rhombohedral BiSbTe3 (space group R3m), atomically thin sheet, 1 ML / PBE+D3(BJ) / E_vac − E_CBM: 4.23 eV
monoclinic AgBP2S6 (space group C2), atomically thin sheet, 3-layer stack / PW91 / E_vac − E_CBM: 4.54 eV
InGaSb2 (space group P3m1), (11-20) surface, 9.1 Å film / PBEsol+D3 / E_vac − E_CBM: 3.71 eV
monoclinic GaInS3 (001) (space group C2/m), t_film = 7.0 Å / DFT (LDA) (remark: doubtful: a label or description may not fit the structure that was computed) / E_vac − E_CBM: 4.42 eV
monoclinic ordered W0.5Mo0.5STe (space group Cm), atomically thin sheet, 2-layer stack / rev-vdW-DF2 / E_vac − E_CBM: 4.04 eV
orthorhombic CCsNS (100) (space group Pnma), t_film = 12.3 Å / DFT-PBE / E_vac − E_CBM: 1.44 eV
rhombohedral BrIPb (space group R3m), atomically thin sheet, 1 ML / rev-vdW-DF2 (remark: doubtful) / E_vac − E_CBM: 4.27 eV
InGaS2 (space group Pmn21), (100) surface, 7.5 Å film / HSE06@PBE / E_vac − E_CBM: 4.30 eV
rhombohedral ordered Sc0.5In0.5N (11-20) (space group R-3m), t_film = 9.9 Å / DFT-PBE / E_vac − E_CBM: 3.86 eV
ZrGeO4 (space group I41/a), (001) surface, 8.0 Å film / optB88-vdW / E_vac − E_CBM: 4.05 eV
trigonal ordered Mg0.5Cd0.5Te (11-20) (space group P3m1), t_film = 9.2 Å / DFT-PBEsol / E_vac − E_CBM: 3.59 eV
orthorhombic Ta2O5 (tantalum(V) oxide) (space group Cmmm), (010) face, t_film = 6.5 Å / PBE0@PBE / E_vac − E_CBM: 2.69 eV; vs observed: Ta2O5 (phase not stated): electron affinity = 3.2 eV
tetragonal ClCsITl (110) (space group P4mm), t_film = 13.7 Å / DFT (LDA) / E_vac − E_CBM: 2.34 eV
monoclinic ordered In0.75Ga0.25N (010) (space group Cm), t_film = 5.2 Å / DFT-PBEsol / E_vac − E_CBM: 4.83 eV
Ga2SeS, neutral Se vacancy in a sheet, 32-atom cell / DFT-HSE06 (remark: doubtful) / E_vac − E_CBM: 4.29 eV
orthorhombic ordered CsGaBr1.5Cl1.5 (110) (space group Fmm2), t_film = 15.0 Å / DFT-PBEsol / E_vac − E_CBM: 4.55 eV